First-principles data

ordered Al0.2In0.4Ga0.4P0.6As0.4 in Cm, #8 by LDA (remark: doubtful: it includes the strain energy of another functional's geometry) -> mixing enthalpy with respect to Cm In3Ga2P3As2 and Cm Al3Ga2P3As2 3.308 meV atom⁻¹